When a (110)-oriented surface of GeNiSi (F-43m) (3.9 Å thin film) is calculated with PBEsol, the mean distance to the nearest neighbour is 2.321 Å, the distance between the film's outermost nuclei is 2.142 Å and the shortest distance between two atoms is 2.281 Å.
When an As dopant on a S site in B1 lead(II) sulfide (site fraction 1/16) is calculated with PBE, the lattice constant a is 6.003 Å, the mean distance from the doped site to its 6 nearest neighbours is 2.998 Å and the change in volume per atom is -0.116 %.
We ran PBEsol on a (11-20)-oriented surface of BeZn3S3Se (R3m) (5.6 Å thin film) and found that its computed smallest direct gap is 2.341 eV.
We ran PBE on a (110)-oriented surface of Si3C2Ge (C222_1) (9.1 Å thin film) and found that its electron affinity is 4.23 eV.
When a neutral Zn-on-Te antisite (site 5 of 6) in MgZn2Te3 (P3m1) (36 atoms/cell) is calculated with PBEsol (remark: doubtful: the moment doesn't fit the electron count, so bands are partly filled on this k-mesh), the net spin moment of the cell is 0.667 μB and the largest spin moment on one atom is 0.074 μB.
When Mg2Cd2S2TeSe (Pm) is calculated with PBEsol, the volume is 26.8 Å³/atom.
When a (001)-oriented surface of rocksalt niobium monocarbide (Fm-3m) (13.4 Å thin film) is calculated with PBE, the mean distance to the nearest neighbour is 2.183 Å, the distance between the film's outermost nuclei is 11.30 Å and the shortest distance between two atoms is 2.074 Å.
When a (10-10)-oriented surface of HfTi2C3 (P-3m1) (5.5 Å thin film) is calculated with revPBE (remark: doubtful: it includes the strain energy of another functional's geometry), the surface energy is 3.92 J/m2.
We ran r²SCAN on HfZrTiN3 (P3m1) and found that its lattice constant a is 3.158 Å and its lattice constant c is 7.692 Å.
When a S dopant on an As site (next to 4 Al) in GaAl2PAs2 (P3m1) (site fraction 1/8) is calculated with MS2 (remark: doubtful: it includes the strain energy of another functional's geometry), the substitution energy is 0.27 eV.
We ran PBE on an isolated sheet of V2Cl2FBr3 and found that its largest spin moment on one atom is 1.554 μB.
When the (11-20) surface of InAl2As3 (P3m1) (6.2 Å film) is calculated with WC, the electron affinity is 4.71 eV.
We ran r2SCAN+D4 on a (100)-oriented surface of beta-lithium sulfate (8.1 Å thin film) and found that its ionization energy is 7.57 eV.
When a (001)-oriented surface of germanium-III (slab thickness 5.3 Å, H-passivated) is calculated with PBEsol, the distance between the film's outermost nuclei other than H is 3.867 Å and the shortest distance between two atoms other than H is 2.419 Å.
When Sn2Ge2CSi7 (Cm) is calculated with GFN1-xTB (tight binding), the volume is 21.4 Å³/atom.
We ran PBE+D3(BJ) on a neutral Se interstitial in WMoS2Se2 (P-6m2) (24-atom cell) and found that its largest shift of a host atom is 0.974 Å.
When a (100)-oriented surface of MgZnO2 (Pmn2_1) (9.8 Å thin film) is calculated with PW91, the ionization energy is 5.70 eV.
We ran PBE on a (110)-oriented surface of Zr5CN4 (I4/mmm) (6.9 Å thin film) and found that its density of states within about 0.2 eV of the Fermi level is 0.266 states/eV per atom.
When VMoN2 (P3m1) is calculated with PET-OMat-S (machine-learned potential), the formation energy is -0.83 eV/atom.
When a (001)-oriented surface of monoclinic indium tantalate (7.8 Å thin film) is calculated with PET-OMAD-S (machine-learned potential), the surface energy is 1.49 J/m2.
When Mo2S3Se (P2_1/m) is calculated with optB88-vdW, the volume is 19.3 Å³/atom.
We ran MACE-MPA-0 (machine-learned potential) on D03-ordered Fe3Co and found that its volume is 11.8 Å³/atom.
When a (10-10)-oriented surface of C14 ScOs2 (13.4 Å thin film) is calculated with PBEsol, the work function is 3.74 eV.
We ran PET-OMAD-S (machine-learned potential) on Ir4Cd (R-3m) and found that its volume is 14.8 Å³/atom.